Calculated properties

Q: What does r²SCAN+rVV10 give for a neutral cadmium vacancy (site 4 of 5) in ZnCd5S3Se3 (space group Cm) (24-atom supercell, referenced to the pure elements) (remark: doubtful: it includes the strain energy of another functional's geometry)?
A: The ΔE_f is 4.28 eV.

Task: estimate the SOGGA result for a neutral Sn-on-Ge antisite (site 4 of 5) in SnGe7Se7Te (space group Pmm2) (32-atom cell, from the pure elements) (remark: doubtful: it includes the strain energy of another functional's geometry).
Answer: ΔE_f -0.31 eV

Task: estimate the HSE06 hybrid DFT result for a neutral Al-on-Ni antisite in Ti2PtNiCu2Al2 (space group P-4m2) (32-atom cell, from the pure elements) (remark: doubtful: it includes the strain energy of another functional's geometry).
Answer: ΔE_f 1.29 eV

Task: estimate the r2SCAN meta-GGA result for a neutral Sr vacancy in FrSrF3 (space group Pm-3m) (35-atom cell, from the pure elements).
Answer: ΔE_f 14.54 eV

Task: estimate the PET-OMAD-S (machine-learned potential) result for a neutral lanthanum vacancy in Zn4LaMg2 (space group I4/mmm) (28-atom supercell, referenced to the pure elements).
Answer: ΔE_f 2.15 eV

Q: What does DFT-LDA give for a neutral Mg-on-Cu antisite in MgCu2Zn10 (space group P-1) (26-atom cell, from the pure elements) (remark: doubtful: it includes the strain energy of another functional's geometry)?
A: The ΔE_f is 0.58 eV.

Task: estimate the DFT (PBEsol) result for neutral antisite magnesium on the gallium sublattice in SnGa2MgO6 (space group P-3m1) (40-atom supercell, referenced to the pure elements).
Answer: ΔE_f 0.15 eV

Task: estimate the SCAN+rVV10 result for neutral hydrogen at an interstitial site in PbAgSeF (space group P4/nmm) (32-atom supercell, referenced to the pure elements) (remark: doubtful: it includes the strain energy of another functional's geometry).
Answer: ΔE_f 1.74 eV

Q: What does DFT (PBEsol) give for a neutral phosphorus vacancy in HfLaP2 (space group R-3m) (28-atom supercell, referenced to the pure elements)?
A: The ΔE_f is 3.36 eV.

Q: What does HSE06 hybrid DFT give for a neutral ytterbium vacancy in C15 Ni2Yb (supercell of 24 atoms, under nickel-rich conditions) (remark: doubtful: it includes the strain energy of another functional's geometry)?
A: The ΔE_f is -0.36 eV.

Q: What does DFT (PBEsol) give for a neutral Rb vacancy in Rb2PdSe2 (space group Immm) (35-atom cell, from the pure elements)?
A: The ΔE_f is 2.28 eV.

Task: estimate the PET-OMAD-S (machine-learned potential) result for neutral antisite boron on the carbon sublattice in LaB2C (space group R-3m) (48-atom supercell, referenced to the pure elements).
Answer: ΔE_f 0.71 eV

Task: estimate the r2SCAN meta-GGA result for a neutral native gold interstitial in Zn6Au3Ca2 (space group P31m) (33-atom supercell, referenced to the pure elements).
Answer: ΔE_f -0.02 eV

Task: estimate the MACE-MPA-0 (machine-learned potential) result for a neutral cadmium vacancy (site 4 of 5) in Hg3Cd5Se6Te2 (space group P1) (32-atom supercell, referenced to the pure elements).
Answer: ΔE_f 1.77 eV

Q: What does MACE-MPA-0+D3(BJ) (machine-learned potential) give for neutral antisite silver on the barium sublattice in Ag2BaGeS4 (space group I222) (32-atom supercell, referenced to the pure elements)?
A: The ΔE_f is 5.40 eV.

Task: estimate the PET-MAD-S 1.6 (machine-learned potential) result for a neutral barium vacancy in NbTiBa2O6 (space group Fm-3m) (40-atom supercell, referenced to the pure elements).
Answer: ΔE_f 3.79 eV